Calculated properties

Compound & Space group & Case & Method & Result \\
\hline
2H-VTe2 & P63/mmc & - & PBEsol+SOC & mean density of states in a window of roughly ±0.2 eV centred on E_F 0.420 states/eV per atom; largest atomic spin magnetic moment 0.923 Bohr magnetons; largest orbital moment magnitude on any atom 0.002 Bohr magnetons \\
WTi8 & I4/mmm & on the lattice of WMo8 & DFT-PBEsol & mean density of states in a window of roughly ±0.2 eV centred on E_F 1.814 states/eV per atom \\
Ag2Sb2SeS5 & Cm & - & DFT (r2SCAN) & mean density of states in a window of roughly ±0.2 eV centred on E_F 0.470 states/eV per atom \\
LaAu₂Li₂ & I4/mmm, tetragonal & -0.8% biaxial strain parallel to (001) & hybrid DFT (HSE06) & mean density of states in a window of roughly ±0.2 eV centred on E_F 0.424 states/eV per atom \\
Co₃CuAl₄ & P2/m, monoclinic & - & LAK & mean density of states in a window of roughly ±0.2 eV centred on E_F 0.478 states/eV per atom \\
RuCoNiSi₆ & Imm2, orthorhombic & - & DFT (LDA) & mean density of states in a window of roughly ±0.2 eV centred on E_F 0.355 states/eV per atom \\
LuAu₂ & P6/mmm, hexagonal & uniaxial strain ∥ [0001]: +3.6% & hybrid DFT (HSE06) & mean density of states in a window of roughly ±0.2 eV centred on E_F 0.488 states/eV per atom; average v_F 7.278 10⁵ m/s \\
B2 W₀.₅Mo₀.₅ & - & - & TPSS & mean density of states in a window of roughly ±0.2 eV centred on E_F 0.510 states/eV per atom; average v_F 6.402 10⁵ m/s \\
YHf2Al4 & I4/mmm & +1.6% biaxial strain in the (001) plane, other dimensions held & DFT (LDA) & mean density of states in a window of roughly ±0.2 eV centred on E_F 0.847 states/eV per atom \\
Ga₃PBi₂ & P4/mmm, tetragonal & lattice fixed to that of In₃PBi₂ & DFT (r2SCAN) & mean density of states in a window of roughly ±0.2 eV centred on E_F 0.479 states/eV per atom \\
Ti₄MoWNi₂ & P4/mmm, tetragonal & - & DFT-PBEsol & mean density of states in a window of roughly ±0.2 eV centred on E_F 0.937 states/eV per atom; polycrystalline shear modulus in the Voigt-Reuss-Hill approximation 58.35 GPa; isotropic Young's modulus in the Voigt–Reuss–Hill (VRH) scheme 158.0 GPa; c11 272.8 GPa; c12 158.1 GPa; c13 119.5 GPa \\
LaLuSi₂ & Amm2, orthorhombic & - & DFT (LDA) & mean density of states in a window of roughly ±0.2 eV centred on E_F 0.714 states/eV per atom; average v_F 3.171 10⁵ m/s \\